| crystal | symmetry | case | method | mean nearest-neighbor separation [Å] | smallest first-neighbour distance of ruthenium [Å] | longest Ru–neighbour distance in the first coordination sphere [Å] |
|---|---|---|---|---|---|---|
| RuCoAl2 | P21 | +3% biaxial strain in the (100) plane, other dimensions held | LDA | 2.429 | 2.467 | 2.966 |